First-principles data

| crystal | case | theory | remark | quadrupole coupling C_Q of ²H [MHz] | field-gradient asymmetry η |
|---|---|---|---|---|---|
| amorphous InGaZnO4 (a-InGaZnO4) | H atom (of a hydroxyl; nearest O at 0.974 and 2.32 Å; its O has Zn at 2.08 Å (which has 4 O), Ga at 2.13 Å (5 O), In at 2.18 Å (5 O)) at interstitial H (charge +1; as a hydroxyl; nearest metals Zn at 2.5 Å, Ga at 2.5 Å, In at 2.6 Å, In at 3.4 Å and In at 3.4 Å) | r2SCAN meta-GGA | such values missed their lab check, which had only other elements; a learned potential made the glass | 0.275 | 0.05 |